Simulation summary

According to HSE06, Na2SiO3 (Cmc21) has a calculated smallest valence-to-conduction band separation at the same k-point of 6.06 eV.

According to r2SCAN+rVV10, a (011)-oriented surface of BiPS4 (Ibca) has a specific surface energy of 0.25 J/m^2.

According to HSE06, on the structure from r2SCAN, Ga3Sc2La3O12 garnet has a HSE06 electronic dielectric constant of 3.77.

At the r2SCAN level, MgCaBaP2 (P3m1) shows an E_f of -1.21 eV per atom.